DFT results

Na2CdO2 (space group #72) by PBE => V/N 16 Å³ per atom
Li3Ni6BeB2 (space group #166) by r2SCAN => V/N 11 Å³ per atom